First-principles data

Task: estimate the PBEsol result for ilmenite MgSnO<sub>3</sub>.
Answer: single-crystal elastic constant C44 72.21 GPa, frequency of the highest optical mode at Γ in the computed cell 615.5 cm^-1, isotropic Poisson ratio (VRH) 0.280, aggregate compressional wave velocity V<sub>P</sub> 6.782 km s⁻¹, transverse sound velocity v<sub>t</sub> of the polycrystalline aggregate 3.751 km s⁻¹ and Debye characteristic temperature from elastic data 553.7 K

Task: estimate the r2SCAN+D3(BJ) result for orthorhombic AgHSe (space group Aem2) (+3% equibiaxial strain in (100)).
Answer: V/N 21 A^3/atom

Task: estimate the PBEsol result for monoclinic SrCa<sub>2</sub>In<sub>2</sub>As<sub>4</sub> (space group C2/m).
Answer: VRH shear modulus G 22.31 GPa, VRH-averaged elastic modulus E 55.62 GPa, frequency of the highest optical mode at Γ in the computed cell 222.5 cm^-1, mixing energy relative to Sr<sub>3</sub>In<sub>2</sub>As<sub>4</sub> and Ca<sub>3</sub>In<sub>2</sub>As<sub>4</sub> in the C2/m structure 5.419 meV per atom, isotropic Poisson ratio (VRH) 0.246 and aggregate compressional wave velocity V<sub>P</sub> 3.818 km s⁻¹

Q: What does PBEsol give for rhombohedral Al<sub>4</sub>PAsSb<sub>2</sub> (space group R3m) (remark: doubtful)?
A: The average electron effective mass is 0.17 m_0.

Task: estimate the PET-OMat-S (machine-learned potential) result for SrAl2P2 (space group R-3m).
Answer: VRH shear modulus G 44.60 GPa, VRH-averaged elastic modulus E 108.6 GPa, single-crystal elastic constant C11 134.8 GPa, single-crystal elastic constant C12 28.66 GPa, single-crystal elastic constant C13 32.97 GPa and single-crystal elastic constant C33 118.4 GPa

Q: What does HSE06 give for trigonal Zr<sub>2</sub>S<sub>2</sub>SeTe (space group P3m1) (cell parameters taken from Pt<sub>2</sub>S<sub>2</sub>SeTe)?
A: The calculated bandgap is 0.0 eV.

Q: What does LDA give for monoclinic PdTeSe (space group P2<sub>1</sub>/c) (remark: doubtful: this method may have relaxed the cell to another structure than the given one)?
A: The V/N is 21 A^3/atom.

Task: estimate the r2SCAN result for triclinic Ca<sub>4</sub>SnN<sub>4</sub> (space group P-1).
Answer: V/N 17 A^3/atom

Task: estimate the HSE06 result for ordered In0.25Ga0.25Al0.5As0.25P0.25Sb0.5 (space group P1).
Answer: frequency of the highest optical mode at Γ in the computed cell 373.7 cm^-1 and mixing energy relative to InGaAl<sub>2</sub>P<sub>2</sub>Sb<sub>2</sub> and InGaAl<sub>2</sub>As<sub>2</sub>Sb<sub>2</sub> in the P2 structure 1.012 meV per atom

Q: What does r2SCAN+D3(BJ)-ATM give for rhombohedral CaZn<sub>3</sub>Se<sub>3</sub>Te (space group R3m) (remark: doubtful)?
A: The ⟨ε<sub>∞</sub>⟩ is 6.026 and the n<sub>∞</sub> (orientational average) is 2.455.

Q: What does HSE06 give for cubic MgZrIrCo (space group F-43m) (+1.5% equibiaxial strain in (110))?
A: The lowest optical phonon frequency at Γ (imaginary shown as negative) is 175.4 cm^-1.

Q: What does HSE06 give for hexagonal YTlSSe (space group P-6m2) (uniaxial [0001] strain of -3.6%, laterally clamped) (remark: without LO-TO splitting)?
A: The maximum zone-center phonon frequency (no LO-TO splitting) is 289 cm^-1.

Q: What does PET-MAD-S 1.6 (machine-learned potential) give for trigonal Ti<sub>2</sub>CN<sub>4</sub> (space group P-3m1) (remark: without LO-TO splitting)?
A: The maximum zone-center phonon frequency (no LO-TO splitting) is 2036 cm^-1.

Task: estimate the HSEsol result for hexagonal CoPd<sub>5</sub> (space group P-62m).
Answer: V/N 14 A^3/atom

Q: What does LMBJ give for CaZrHf2O7 (space group C2) (+1% biaxial strain in the (001) plane)?
A: The calculated minimum direct band gap is 6.007 eV.

Q: What does vdW-DF3-opt1 give for orthorhombic MgZrNi<sub>2</sub> (space group Amm2) (remark: doubtful)?
A: The mean magnitude of the group velocity on the Fermi surface is 2.976 10⁵ m/s.